Calculated properties

We ran ωB97X-D3(BJ) on gaseous Ir(Me-amd)(CO)2⁺ (doublet, cation of: dicarbonyl(N,N'-dimethylacetamidinato)iridium) and found that its angle subtended at Ir by two N atoms is 64 degrees.